compound & case & method & remark & surface excess energy per unit area relative to the parent crystal, averaged over both sides [J m-2] & excess energy over the monoclinic bulk crystal (space group P21/c) [meV per cation] & electron potential energy in vacuum outside the positive polar surface minus that outside the negative one [eV] \\
\hline
free-standing (001) slab of polar orthorhombic (Pca21) HfO$_{2}$ with 5 cation layers & polar along c, both faces bare and identified by their as-cleaved polarity & r²SCAN on r²SCAN+rVV10 geometries & not checked against measurements; the film left that phase as it relaxed, and what it became depends on the search & 1.705 & 619.3 & -0.02 \\
free-standing (011) slab of polar orthorhombic (Pca21) ZrO$_{2}$ with 3 cation layers & polar along c, both faces bare and identified by their as-cleaved polarity & PBEsol on r²SCAN+rVV10 geometries & not checked against measurements; the film left that phase as it relaxed, and what it became depends on the search & 1.339 & 1106.3 & -1.23 \\